First-principles data

Calculations on a Zn atom (bonded to 4 O at 1.97 to 2.08 Å) in a-InGaZnO4 (low density, 4.75 g/cc) (melt-quench model no. 3, without defects) with HSE06 on r2SCAN geometries (remark: such values missed their lab check; a learned potential made the glass) yield an electric quadrupole interaction constant C_Q(⁶⁷Zn) of 11.7 MHz.
With LAK on r2SCAN geometries, we obtain for a Zn atom (bonded to 4 O at 1.96 to 2.05 Å) in In-Ga-Zn oxide (amorphous, 5:1:6 metal atomic ratio) (melt-quench model no. 3, without defects) (remark: such values missed their lab check; a learned potential made the glass) an electric quadrupole interaction constant C_Q(⁶⁷Zn) of 13.2 MHz.
With LAK on r2SCAN geometries, we obtain for a Zn atom (with a share of the trapped electrons; neighbours O at 1.97, 2.00 and 2.01 Å; nearest metal Zn at 2.60 Å; 3.12 Å from the defect) at an O vacancy holding one H (charge -1; as H on metal; the missing O was bonded to 1 Ga and 3 Zn; nearest metals Ga at 1.7 Å, Zn at 2.0 Å, Zn at 2.7 Å, Zn at 3.1 Å and Zn at 3.2 Å) in amorphous In-Ga-Zn oxide (In:Ga:Zn = 1:3:6) (remark: such values missed their lab check; a learned potential made the glass; it may ionize in a larger cell; metals trap two of the electrons, and in HSE06 such forms are almost never as stable as charge +1) an electric quadrupole interaction constant C_Q(⁶⁷Zn) of -8.7 MHz and an electric field gradient asymmetry parameter of 0.47.
Calculations on a Zn atom (bonded to 4 O at 1.94 to 2.00 Å) in amorphous gallium zinc oxide with an atomic Ga:Zn ratio of 1:5 (melt-quench model no. 1, without defects) with r²SCAN (remark: such values missed their lab check; a learned potential made the glass) yield an electric quadrupole interaction constant C_Q(⁶⁷Zn) of -10.4 MHz and an electric field gradient asymmetry parameter of 0.68.